First-principles data

A Ga vacancy complexed with P-site S in GaP (lowest formation energy configuration for each q) was studied in HSE06 (remark: the spin is unsure; it may have changed its form; not checked against measurements), where its Ev-referenced 0/-1 charge-state transition energy at -2% biaxial strain in the (001) plane, most favourable orientation equals 0.409 eV. Within HSE06, O-site N complexed with In-site Hf in bixbyite In2O3 (Ia-3) (lowest formation energy configuration for each q) (remark: the pair may not be bound; the supercell may bias an open shell's anisotropy; its two charges lie on unlike sites or axes; a charge isn't stable at this strain; not checked against measurements) is found to have an Ev-referenced +2/+1 charge-state transition energy at -2% biaxial strain in the (001) plane, most favourable orientation of 1.475 eV, an Ev-referenced +2/+1 charge-state transition energy at +2% biaxial strain in the (001) plane, most favourable orientation of 1.518 eV and a thermodynamic transition level (+2/+1) relative to the valence band maximum, uniaxial stress along [110] giving -1% strain, energetically preferred orientation of 1.462 eV. Within HSE06, Si-site Sc in 3C-SiC (F-43m) (lowest formation energy configuration for each q) (remark: the spin is unsure; a charge isn't stable at this strain; not checked against measurements) is found to have an Ev-referenced +1/0 charge-state transition energy at -2% biaxial strain in the (001) plane, most favourable orientation of -0.001 eV, an Ev-referenced +1/0 charge-state transition energy at +2% biaxial strain in the (001) plane, most favourable orientation of -0.085 eV and a thermodynamic transition level (+1/0) relative to the valence band maximum, uniaxial stress along [110] giving -1% strain, energetically preferred orientation of -0.016 eV.